DFT results

Hf$_{3}$PdNiSi$_{3}$ in Amm2, neutral Hf-site vacancy (next to 6 Hf, 4 Ni and 5 Si), calculated in a cell of 48 atoms / GGA-PBEsol / N(E) within ~0.4 eV of E$_{F}$: 0.456 states/eV per atom
HfTaSe$_{2}$Te$_{2}$ in Cm, ultrathin sheet, thickness of 3 layers / r²SCAN / theoretical band gap: 0.00 eV
RuCo$_{4}$Ni in Amm2 / MACE-MPA-0 (machine-learned potential) / G$_{VRH}$: 102.3 GPa / Hill-averaged Young's modulus: 264.9 GPa / ν$_{H}$: 0.294 / longitudinal wave velocity of the polycrystalline aggregate: 6.073 km/s / transverse elastic wave velocity in the polycrystal: 3.278 km/s / Debye temperature Θ$_{D}$ from the average sound velocity: 482.7 K
Mg$_{3}$Nb$_{6}$O$_{11}$ in P$\bar{3}$m1, B at the O position (next to 1 Mg and 3 Nb), 1 of 22 replaced / HSE06 (remark: doubtful: it includes the strain energy of another functional's geometry) / substitutional energy: 7.39 eV